Compound  System  Theory  Remark  Result
adsorbed aluminum cluster of 4 atoms on single-layer WSe2  lowest-energy 3D or upright configuration  r2SCAN+rVV10  -  shortest Al-Al distance in the cluster 2.46 angstrom; minimum distance to surface Se atoms 2.58 angstrom; total Bader charge of the cluster 0.91 e; Hirshfeld-partitioned net spin moment on the supported cluster 0.0 μ_B; adhesion energy relative to the free cluster frozen in its supported geometry (positive = bound) 1.24 eV
a 6-atom Al cluster on bare TiN(111), ending in Ti  lowest heaped or upright form  DFT (PBEsol)  the slab's magnetism may be an artefact  shortest Al-Al distance in the cluster 2.60 angstrom; minimum distance to surface Ti atoms 2.63 angstrom; total Bader charge of the cluster -1.95 e; Hirshfeld-partitioned net spin moment on the supported cluster 0.0 μ_B; adhesion energy relative to the free cluster frozen in its supported geometry (positive = bound) 13.74 eV